Task: estimate the r²SCAN result for TiV2NbO8 in Pm (remark: doubtful: it includes the strain energy of another functional's geometry).
Answer: E_f -2.8 eV per atom

Q: What does r²SCAN give for hcp Ir in P63/mmc (at 10 GPa)?
A: The minimum optical phonon frequency ω_min at the Γ point (imaginary modes negative) is 129.7 cm^-1.

Q: What does PBE give for PtCo2Ni in P3m1 (-1.6% uniaxial strain along [1-100])?
A: The electronic DOS in a window of about ±0.2 eV centered on the Fermi energy is 0.852 states/eV per atom, the Fermi velocity averaged over the Fermi surface is 3.646 10⁵ m/s, the spin polarisation of the electronic states near the Fermi level is -59.70 % and the maximum atom-resolved spin moment is 1.810 μ_B.

Q: What does revPBE+SOC give for MnAg2Sn in Fm-3m (on the lattice of MnRh2Sn)?
A: The electronic DOS in a window of about ±0.2 eV centered on the Fermi energy is 0.367 states/eV per atom, the Fermi velocity averaged over the Fermi surface is 6.492 10⁵ m/s and the maximum atom-resolved spin moment is 3.683 μ_B.

Task: estimate the vdW-DF result for BVO4 in I-4 (+1.6% uniaxial strain along [110]) (remark: doubtful).
Answer: direction-averaged hole mass mh (harmonic mean) 2.689 m_0

Task: estimate the AM05 result for MnNbPSb in P3m1 (at 2 GPa).
Answer: electronic DOS in a window of about ±0.2 eV centered on the Fermi energy 0.494 states/eV per atom, Fermi velocity averaged over the Fermi surface 2.654 10⁵ m/s, spin polarisation of the electronic states near the Fermi level -31.07 % and maximum atom-resolved spin moment 1.918 μ_B

Q: What does r²SCAN give for TaNbN2 in Pmma?
A: The cell length a is 5.608 Å, the b-axis lattice constant is 2.961 Å, the lattice constant c is 5.130 Å, the density is 11.77 g/cc, the mean NN distance is 2.208 Å and the d_min(Ta–first shell) is 2.205 Å.

Q: What does optB88-vdW give for 1T-hafnium disulphide (+3% biaxial strain in the (0001) plane)?
A: The energy relative to the unstrained structure is 20.01 meV atom⁻¹ and the half-trace of the in-plane stress tensor (compression negative) is 4.581 GPa.

Task: estimate the SevenNet-0 (machine-learned potential) result for NbCo2Ru in P4/mmm.
Answer: compression modulus 224 GPa

Task: estimate the PBE result for KLiTa2O6 in R32.
Answer: V/N 12 Å³ per atom

Q: What does PBE give for La2TiO5 in Pnma (-3% uniaxial strain along [100])?
A: The computed bandgap is 3.4 eV.

Q: What does r2SCAN+rVV10 give for Fe2CoPt5 in P4/mmm (remark: doubtful: it includes the strain energy of another functional's geometry)?
A: The E_f is -0.3 eV per atom.

Task: estimate the PBE result for MoNbCN in R3m (at 3 GPa).
Answer: cell length a 3.127 Å, lattice constant c 15.26 Å, density 8.282 g/cc, mean NN distance 2.140 Å, d_min(Nb–first shell) 2.189 Å and longest Nb bond length in the first coordination shell 2.206 Å

Q: What does PET-OMat-S (machine-learned potential) give for CoWP in Pnma?
A: The V/N is 12 Å³ per atom.

Q: What does LDA give for Eu2ZnAl3 in R-3m?
A: The total magnetic moment per atom is 2.3 Bohr magnetons per atom.

Task: estimate the PBE result for Ba2TiRuO6 in P4/mmm (-1.5% biaxial strain in the (001) plane) (remark: doubtful).
Answer: total magnetic moment per atom 0.0 Bohr magnetons per atom